DFT results

Task: estimate the HSE06 hybrid DFT result for C at the O position (C_O) in corundum (alumina) (charge +1, spin 1/2, about C1 symmetry, nucleus: Al with 5 O at 1.81 to 2.06 Å, 2.41 Å from the atom with the most spin) (remark: this charge is never the stable one; the isotropic part lacks core polarization).
Answer: principal ²⁷Al hyperfine coupling of smallest magnitude 4.88 MHz, principal ²⁷Al hyperfine coupling of second-largest magnitude 4.99 MHz and largest-magnitude principal component of A(²⁷Al) 20.4 MHz